PtLaGe (space group I41md, no. 109) was studied in r2SCAN, where its electric field gradient (EFG) Vzz at lanthanum nuclei equals 3.40 ×10²¹ V/m², its asymmetry parameter η of the La EFG tensor equals 0.95, its magnitude of CQ(La) equals 17.0 MHz, its highest ν_NQR(La) equals 3.28 MHz, its electric field gradient (EFG) Vzz at germanium nuclei equals 2.80 ×10²¹ V/m² and its asymmetry parameter η of the Ge EFG tensor equals 0.15.
Within HSE06, trirutile-type MgBi2O6 is found to have a calculated smallest direct band-gap energy Eg,dir of 1.04 eV, a calculated band gap with SOC of 1.09 eV and a calculated min. direct gap (incl. SOC) of 1.09 eV. When it is measured, the band gap is 1.61 eV (trirutile) and the optical gap is 1.61 eV (diffuse reflectance).
Within r2SCAN, AuCuO2 (space group I4122, no. 98) is found to have a Cu-site μ_spin magnitude (incl. SOC) of 0.35 μ_B, an Au-site μ_spin magnitude (incl. SOC) of 0.17 μ_B and a total spin magnetization with SOC of 0.15 μB per formula unit.
RbSeO3F (space group Pnma, no. 62) was studied in r2SCAN, where its electric field gradient (EFG) Vzz at rubidium nuclei equals -1.42 ×10²¹ V/m², its asymmetry parameter η of the Rb EFG tensor equals 0.43, its magnitude of CQ(Rb) equals 4.59 MHz, its highest ν_NQR(Rb) equals 2.37 MHz, its electric field gradient (EFG) Vzz at selenium nuclei equals 20.6 ×10²¹ V/m² and its asymmetry parameter η of the Se EFG tensor equals 0.03.
Sb2AsS4Cl (space group C2/m, no. 12) was studied in r2SCAN+rVV10, where its electric field gradient (EFG) Vzz at arsenic nuclei equals -1.88 ×10²¹ V/m², its asymmetry parameter η of the As EFG tensor equals 0.52, its magnitude of CQ(As) equals 14.1 MHz, its highest ν_NQR(As) equals 7.36 MHz, its electric field gradient (EFG) Vzz at chlorine nuclei equals -5.17 ×10²¹ V/m² and its asymmetry parameter η of the Cl EFG tensor equals 0.78.
Ga4Au3Sr (space group P4/mmm, no. 123) was studied in r2SCAN, where its Fermi-level density of states equals 0.34 per eV per atom.
Within HSE06, Sr2BaSb2 (space group P-3m1, no. 164) is found to have a calculated energy band gap of 1.6 eV.
GaTi2 (space group P63/mmc, no. 194) was studied in r2SCAN, where its free-carrier plasma energy without interband screening equals 2.37 eV, its lowest bare plasma energy over all polarisations equals 1.84 eV, its lowest plasmon excitation energy equals 16.99 eV, its solar absorptance αs (opaque) equals 45 %, its light transmittance τv of a 10 nm layer equals 22 % and its width of the hyperbolic region equals 0.00 eV.